Calculated properties

crystal; case; theory; remark; result
aqueous cleavage of the Si-Sb bond of SiH2(OH)-SbH2 (a cluster model of antimony-doped silicon) by HF2⁻ with NH4⁺; reactants plus 3 explicit H2O, preformed etchant complex conc. 1 M, associative mechanism; PBE0-D3(BJ)/SMD//B3LYP-D4; "this method missed its lab check; in ωB97M-V/SMD it lies below a neighboring minimum, so is no barrier from that side"; Gibbs free energy of TS3 (H transfer) relative to the separated reactants at 25 °C 25.2 kJ mol⁻¹
amorphous InGaZnO4 of low density (5.24 g/cm³); "O atom (bonded to 2 Ga and 1 Zn; 2.86 Å from the defect) at an O vacancy with one H 2.6 Å away (charge -1; as H on metal; the missing O was bonded to 2 In and 2 Zn; the metals nearest to the vacant site are In at 1.6 Å, In at 2.0 Å, Zn at 2.2 Å, Zn at 2.3 Å and Ga at 3.4 Å)"; LAK on r2SCAN geometries; "such values missed their lab check; a learned potential made the glass; metals trap two of the electrons, and in HSE06 such forms are almost never as stable as charge +1"; ¹⁷O C_Q 4.19 MHz